Simulation summary

Ag$_7$Zn$_5$Sn in Imm2 by r2SCAN → absorption of a small sphere in water (400 to 700 nm) 10 μm²/μm³, absorption of a small sphere in water (700 to 1350 nm) 2.9 μm²/μm³
Sc$_2$MgHg in Fm-3m by r2SCAN → absorption of a small sphere in water (400 to 700 nm) 19 μm²/μm³, absorption of a small sphere in water (700 to 1350 nm) 7.5 μm²/μm³